First-principles data

At the HSE06 on r2SCAN+rVV10 geometries level, GaN in the wurtzite structure ((0001) film at -1% biaxial strain, uniform polarization reversal through the layered hexagonal structure) (remark: not checked against measurements) shows a ferroelectric switching energy barrier of 636.0 meV per formula unit.

According to PBEsol, polar orthorhombic (Pca21) HfO2 ((001) film at -1% biaxial strain, uniform polarization reversal through the tetragonal structure) (remark: not checked against measurements) has a ferroelectric switching energy barrier of 82.8 meV per formula unit and a ferroelectric polarization P$_s$ along c, half of the total reversal 2P_s of 57.5 μC/cm2.

At the r2SCAN+rVV10 level, wurtzite AlN containing 8.33 at.% scandium relative to total cations ((0001) film at 0% biaxial strain, one quasi-random Al44Sc4N48 cell, uniform polarization reversal through the layered hexagonal structure) (remark: not checked against measurements) shows a ferroelectric switching energy barrier of 379.1 meV per formula unit and an energy of the switched state relative to the initial state, with the dopant sites unchanged of 0.0 meV per formula unit.

According to PBEsol, Si-alloyed polar Pca2₁ ZrO$_2$ with Si on 6.25% of cation sites ((111) film at +1% biaxial strain, one quasi-random Zr30Si2O64 cell, uniform polarization reversal through the tetragonal structure) (remark: not checked against measurements; the polar phase is strongly distorted) has a ferroelectric switching energy barrier of 30.5 meV per formula unit, an energy of the switched state relative to the initial state, with the dopant sites unchanged of 15.8 meV per formula unit and a ferroelectric polarization P$_s$ along c, half of the total reversal 2P_s of 42.2 μC/cm2.